DFT results

| Formula | Space group | Functional | ρ_calc [g cm⁻³] | Decomposition energy ΔEd (compound minus competing phases) [meV per atom] |
|---|---|---|---|---|
| triclinic Ca7Ni12WO32 (calcium nickel tungsten oxide) | P1 | r²SCAN+U | 4.85 | 83 |